DFT results

compound	case	functional	remark	result
α-cristobalite SiO2 (101) with silanol number α_OH = 4.9 nm⁻² (single silanols)	C atom (in C4H12NO3Si; bonded to 3 H and C; C-C 1.52 Å) of the adsorbed product of the step O-SiH2(NEt2)* + O3 → O-SiH2(NEtCHMe-OOOH)* (earlier: SiH2(NEt2)2 binds at O-H and loses NEt2 as HNEt2), surface coverage 0.61 nm⁻²	r2SCAN+rVV10	the product may have lower forms	bond length C-H 1.09 Å; height above the adsorbate-free surface's top heavy atom 1.6 Å
amorphous In-Ga-Zn oxide (In:Ga:Zn = 2:3:1)	O atom (bonded to 2 In, 1 Ga and 1 Zn; 2.90 Å from the defect) at an O vacancy holding one H (charge -1; as H on metal; the missing O was bonded to 3 In and 1 Ga; nearest metals Ga at 2.0 Å, In at 2.3 Å, In at 2.3 Å, In at 2.4 Å and Ga at 2.8 Å)	LAK on r2SCAN geometries	such values missed their lab check; a learned potential made the glass; it may ionize in a larger cell; metals trap two of the electrons, and in HSE06 such forms are almost never as stable as charge +1; includes a lasting rearrangement of the glass	quadrupole coupling C_Q of ¹⁷O 3.20 MHz
amorphous-phase Ga2O3	O atom (bonded to 3 Ga; 3.07 Å from the defect) at interstitial H (charge -1; as H on metal; nearest metals Ga at 1.5 Å, Ga at 2.6 Å, Ga at 3.4 Å, Ga at 3.4 Å and Ga at 3.5 Å)	r2SCAN meta-GGA	such values missed their lab check; a learned potential made the glass; usually not the lowest form at this charge	quadrupole coupling C_Q of ¹⁷O 6.12 MHz; field-gradient asymmetry η 0.29
N(CH3)2 adsorbate on Pt(111)	-	RPBE//rev-vdW-DF2	the same calculation in rev-vdW-DF2 missed its lab check	formation energy (against CH4(g), NH3(g) and H2(g)) 2.89 eV